Calculated properties

| formula | symmetry | system | theory | surface energy γ [J/m^2] |
|---|---|---|---|---|
| hexagonal KZnP (potassium zinc phosphide) | No. 194 | (11-20) facet, t_film = 4.0 Å | HSE06 hybrid DFT | 0.5 |
| tetragonal intermetallic YScCu(101) surface | No. 129 | t_film = 11.1 Å | PET-OMAD-S (machine-learned potential) | 1.2 |